Computed values

PET-MAD-S 1.6 (machine-learned potential) gives the (010) surface of Hf2TiN3 in Immm (8.9 Å film) a surface energy of 1.40 J m⁻².
r2SCAN+rVV10 predicts that a (001)-oriented surface of NaCl-type YS (11.1 Å film) (remark: doubtful: it includes the strain energy of another functional's geometry) has a surface energy of 0.88 J m⁻².
DFT-r2SCAN predicts that a (10-10)-oriented surface of layered hexagonal AlN (14.3 Å film) has a surface energy of 2.09 J m⁻².
PBE+rVV10L predicts that the (010) surface of InGaAlAs3 in Imm2 (8.2 Å film) (remark: doubtful: it includes the strain energy of another functional's geometry) has a surface energy of 0.69 J m⁻².
DFT-PBE gives a (11-20)-oriented surface of wurtzite ZnS in P63mc (3.8 Å film) (remark: doubtful: it includes the strain energy of another functional's geometry) a surface energy of 0.40 J m⁻².
DFT-PBEsol predicts that a (10-10)-oriented surface of W-Ta compound W2Ta in P-3m1 (15.8 Å film) (remark: doubtful: it includes the strain energy of another functional's geometry) has a surface energy of 3.70 J m⁻².
PET-OMat-S (machine-learned potential) predicts that a (11-20)-oriented surface of theta-TaN in P-6m2 (10.3 Å film) has a surface energy of 2.58 J m⁻².
r2SCAN+rVV10 gives the (001) surface of NaReO4 in I41/a (11.5 Å film) (remark: doubtful: it includes the strain energy of another functional's geometry) a surface energy of 0.37 J m⁻².
DFT-PBE predicts that the (110) surface of HfZrN2 in P4/mmm (4.6 Å film) has a surface energy of 1.45 J m⁻².
DFT-r2SCAN predicts that a (001)-oriented surface of ZrSi2-type HfSi2 (7.3 Å film) (remark: doubtful: it includes the strain energy of another functional's geometry) has a surface energy of 1.58 J m⁻².
MEAM (force field) gives a (11-20)-oriented surface of Ag in R-3m (7.1 Å film) a surface energy of 0.97 J m⁻². Measurements on Ag (Fm-3m) find a mean surface energy of 1.14 J/m² (crystal-vapour).
PET-OMat-S (machine-learned potential) predicts that a (100)-oriented surface of IrCoGeSi in P21 (9.3 Å film) has a surface energy of 1.39 J m⁻².
MACE-MPA-0 (machine-learned potential) gives the (0001) surface of Au3In2Ga4 in P-3m1 (10.8 Å film) a surface energy of 0.46 J m⁻².
PET-OMat-S (machine-learned potential) predicts that a (10-10)-oriented surface of Ni-Al compound NiAl in R-3m (5.5 Å film) has a surface energy of 1.55 J m⁻².
MS2 gives a (110)-oriented surface of zinc-blende CdSe (11.0 Å film) (remark: doubtful: it includes the strain energy of another functional's geometry) a surface energy of 0.33 J m⁻².
DFT-PBEsol gives a (11-20)-oriented surface of InGaNAs in P3m1 (7.5 Å film) a surface energy of 0.53 J m⁻².
DFT-PBE predicts that a (110)-oriented surface of chalcopyrite CuInTe2 (4.5 Å film) has a surface energy of 0.24 J m⁻².
SevenNet-l3i5 (machine-learned potential) predicts that a (110)-oriented surface of W-Mo compound W2Mo in C2/m (9.0 Å film) has a surface energy of 4.22 J m⁻².
DFT-PBEsol predicts that a (100)-oriented surface of Ni2GeSi in P21 (9.2 Å film) has a surface energy of 0.77 J m⁻².
DFT-PBEsol gives a (11-20)-oriented surface of cadmium zinc sulfide (CdZnS2) in P3m1 (3.9 Å film) a surface energy of 0.33 J m⁻².
DFT-PBE gives a (11-20)-oriented surface of PtSeTe in P3m1 (5.9 Å film) (remark: doubtful: it includes the strain energy of another functional's geometry) a surface energy of 0.68 J m⁻².
DFT (LDA) predicts that a (001)-oriented surface of monoclinic ZrO2 (5.2 Å film) (remark: doubtful: it includes the strain energy of another functional's geometry) has a surface energy of 1.62 J m⁻². In experiments on ZrO2 (monoclinic, P21/c), the mean surface energy is 2.9 J/m² (surface enthalpy, hydrated surface, averaged over facets, calorimetry on nanoparticles).
MACE-MPA-0 (machine-learned potential) gives a (010)-oriented surface of tantalum niobium phosphide (TaNbP2) in Pc (4.7 Å film) a surface energy of 1.87 J m⁻².
DFT-PBEsol predicts that a (11-20)-oriented surface of yttrium aluminum oxide (YAlO3) in R-3c (5.3 Å film) has a surface energy of 1.33 J m⁻².
DFT-r2SCAN predicts that a (10-10)-oriented surface of Hf-Re compound HfRe2 in P63/mmc (4.5 Å film) (remark: doubtful: it includes the strain energy of another functional's geometry) has a surface energy of 3.23 J m⁻².
DFT-PBE gives a (010)-oriented surface of aluminum gallium arsenide (Al2GaAs3) in Imm2 (12.2 Å film) a surface energy of 0.73 J m⁻².
DFT-PBEsol gives a (100)-oriented surface of Ru-Cu-Al compound RuCuAl4 in I422 (8.9 Å film) a surface energy of 1.85 J m⁻².
DFT-PBEsol gives a (11-20)-oriented surface of gallium aluminum nitride (GaAlN2) in P3m1 (6.3 Å film) a surface energy of 2.10 J m⁻².
DFT (LDA) gives a (100)-oriented surface of gallium aluminum phosphide (GaAl2P3) in I-4m2 (3.9 Å film) (remark: doubtful: it includes the strain energy of another functional's geometry) a surface energy of 0.90 J m⁻².
DFT (LDA) gives a (11-20)-oriented surface of magnesium zinc oxide (MgZnO2) in R-3m (6.1 Å film) (remark: doubtful: it includes the strain energy of another functional's geometry) a surface energy of 2.05 J m⁻².
DFT-PBE gives a (110)-oriented surface of zircon-type LuPO4 (9.6 Å film) (remark: doubtful: it includes the strain energy of another functional's geometry) a surface energy of 0.86 J m⁻².
PBE+D3 predicts that a (010)-oriented surface of silver oxide (Ag2O3) in Fdd2 (6.5 Å film) (remark: doubtful: it includes the strain energy of another functional's geometry) has a surface energy of 1.29 J m⁻².